Compound & Symmetry & Functional & Remark & ω_max(Γ) [cm^-1] \\
\hline
ordered AgCl0.75Br0.25 & I-42m & r2SCAN+D3(BJ) & without LO-TO splitting & 204 \\